the MoO(NH2)(OH)(a) + H(a) → MoO(NH2)(a) + H2O(a) step on a β-Mo2N(001) slab with both Mo and N in the terminating layer was studied in harmonic transition-state theory on optB88-vdW//rev-vdW-DF2 (remark: the same calculation in rev-vdW-DF2 missed its lab check on barriers; the saddle is only one stage's, and another may be higher; a much lower path may exist; DFT didn't follow the whole path), where its log10 of the forward rate coefficient in s⁻¹ per surface site at 200 °C, for unit coverages of the reactants equals -5.4, its log10 of the forward rate coefficient in s⁻¹ per surface site at 300 °C, for unit coverages of the reactants equals -2.2, its log10 of the forward rate coefficient in s⁻¹ per surface site at 400 °C, for unit coverages of the reactants equals 0.0 and its log10 of the site-normalized backward rate constant in s⁻¹ at unit coverages, 300 °C equals 3.8.

Within LDA on r2SCAN+rVV10 geometries, Zr in place of Hf at the 180° domain wall on (010) in polar orthorhombic (Pca21) Hf0.5Zr0.5O2 (with the tetragonal pattern reversed and the polar layers in register, which is locally Pbca, cations ordered in planes that alternate along c, at +1% biaxial strain across the polar axis, charge 0, defect at (0, 0, 0) of the non-polar parent's cell, one defect per 53 Å² of wall) (remark: not checked against measurements) is found to have a binding energy of the defect to the domain wall, positive for attraction of 0.001 eV and an abs(E_domain 1 − E_domain 2) of the defect of 0.001 eV.